{"formula": "germanium telluride (GeTe)", "sg": "P4/m", "case": "(100) surface plane, film 11.1 angstroms in thickness", "xc": "HSE06", "theoretical minimum direct band gap [eV]": 1.140}